| Compound | Symmetry | System | Method | Result |
|---|---|---|---|---|
| O4VW(010) surface | Pmn21 | 9.4 Å thick film | hybrid DFT (HSE06) | D(E) averaged from about 0.2 eV below to about 0.2 eV above EF 0.248 states/eV per atom; degree of spin polarisation around EF 67.92 %; maximum atom-resolved spin moment 1.578 Bohr magnetons |
| GeNb8 | Fmmm | - | DFT (PBEsol) | D(E) averaged from about 0.2 eV below to about 0.2 eV above EF 0.950 states/eV per atom; VRH shear modulus G 50.27 GPa; polycrystalline Young's modulus (Hill) 138.1 GPa; Poisson's ratio νH in the Hill approximation 0.374; longitudinal acoustic velocity (polycrystalline average) 5.338 km s⁻¹; polycrystalline transverse sound velocity 2.398 km s⁻¹ |